Calculated properties

TaPtAl in F-43m, no. 216, neutral platinum-on-tantalum antisite (Pt_Ta), supercell size: 24 atoms; hybrid DFT (HSE06); computed gap between filled and empty levels 0.000 eV
HgGa4Sb4Te in R3m, no. 160, substitutional arsenic on the antimony site (As_Sb) (site 3 of 4), 1 out of 16; r2SCAN+D3(BJ)-ATM+SOC; computed gap between filled and empty levels 0.000 eV
MgLa2TiO6 in P21/c, no. 14, substitutional carbon on the oxygen site (C_O) (site 3 of 3), 1 out of 24; DFT-PBEsol; computed gap between filled and empty levels 0.515 eV
SnGe2C in P-6m2; rVV10; computed gap between filled and empty levels 0.000 eV
In7NP3As3 in Imm2; SG4; computed gap between filled and empty levels 0.000 eV
3R-AgAlO2, substitutional copper on the aluminum site (Cu_Al), 1 out of 7; DD-r2SCANH; computed gap between filled and empty levels 2.047 eV; net spin moment of the cell 2 μB; largest spin moment on one atom 0.993 μB
ordered W0.5Mo0.5S0.5SeTe0.5 in P3m1, no. 156; HSE06+D3(BJ); computed gap between filled and empty levels 0.000 eV
cubic pyrochlore Ca2Ta2O7, substitutional bismuth on the tantalum site (Bi_Ta), 1 out of 8; DD-PBE0; computed gap between filled and empty levels 2.646 eV
In4Al3Sb7 in Cm, no. 8, substitutional sulfur on the antimony site (S_Sb) (site 7 of 7), 1 out of 21; r2SCAN+SOC; computed gap between filled and empty levels 0.000 eV
rhombohedral β-CuCNS, substitutional titanium on the copper site (Ti_Cu), 1 out of 16; DD-RSH-CAM; computed gap between filled and empty levels 2.123 eV; net spin moment of the cell 3 μB; largest spin moment on one atom 1.512 μB
Si4CGe3 in Pmm2, no. 25; r2SCAN+rVV10; computed gap between filled and empty levels 0.000 eV
K3NO3 in I4cm, no. 108, substitutional sulfur on the oxygen site (S_O) (6-fold site), 1 out of 12; hybrid DFT (HSE06); computed gap between filled and empty levels 1.644 eV